Simulation summary

Task: estimate the MACE-MPA-0+D3(BJ) (machine-learned potential) result for the (001) surface of BaH4O2Br2 in C2/c (3.8 Å film).
Answer: E_surf 0.34 J m-2

Task: estimate the r²SCAN result for tetragonal HfScNi2Al10 in I4/mmm, tetragonal.
Answer: DOS near EF (about ±0.4 eV) 0.318 states/eV per atom